First-principles data

| Crystal | System | Method | Remark | Ba incorporation energy per Ba (rock-salt BaO in, monoclinic ZrO2 out) [eV per Ba] |
|---|---|---|---|---|
| free-standing (001) slab of polar orthorhombic (Pca21) ZrO2 with 6 cation layers | polar axis c, 1×2 cell, with 2 × (OH⁻ added on the positive face and H⁺ added on the negative face), doped with 1 Ba for Zr and 1 O vacancy per 53 Å² cell, dopants in the outermost cation layer at the polarization's positive face | PBEsol on r2SCAN+rVV10 geometries | not checked against measurements; includes a lasting rearrangement of the host | -1.755 |